Ni5CuSb2 [R-3m] | GGA-PBEsol | volume 12.7 Å³/atom
Gd2VAsO8 [I-4m2], 1/1 SL | optB88-vdW+U+SOC (remark: doubtful) | hole mass (harmonic mean over directions) 4.107 m_e
Co2Ni2In2BiSb [Pm], 1/1 SL | vdW-DF-C09 | density of states within about 0.4 eV of the Fermi level 0.846 states/eV per atom
La2Se3 [P21/m] | r2SCAN meta-GGA | median energy of the optical transitions 5.160 eV